[r2SCAN] Li2ScGaCl6 in R3: valence-band separation Ev1 − Ev2 = 1.42 eV
[r2SCAN] Cu₂Na₂S₄Zr in C2/m: valence-band separation Ev1 − Ev2 = 0.37 eV
[r2SCAN] Ba₂F₂O₂Zn in I4/mmm: valence-band separation Ev1 − Ev2 = 1.49 eV
[r2SCAN] barium sulfate (BaSO₄) in Pnma: valence-band separation Ev1 − Ev2 = 0.00 eV
[r2SCAN] AlO₅SbSr in C2/c: valence-band separation Ev1 − Ev2 = 0.21 eV
[r2SCAN+rVV10] C16H16NOP in P21: valence-band separation Ev1 − Ev2 = 0.00 eV
[r2SCAN+rVV10] C₅H₇N₃O₄ in P-1: valence-band separation Ev1 − Ev2 = 0.00 eV
[r2SCAN] Bi2CrO6 in Aea2: valence-band separation Ev1 − Ev2 = 0.05 eV
[r2SCAN] AgBaFSe in P4/nmm: valence-band separation Ev1 − Ev2 = 0.00 eV
[r2SCAN+rVV10] Cs₃PaTe₄ in Cmmm: valence-band separation Ev1 − Ev2 = 0.30 eV
[r2SCAN+rVV10] C10H16N10S2Zn in C2/c: valence-band separation Ev1 − Ev2 = 0.00 eV
[r2SCAN] BiNO₅Sr in Cm: valence-band separation Ev1 − Ev2 = 0.43 eV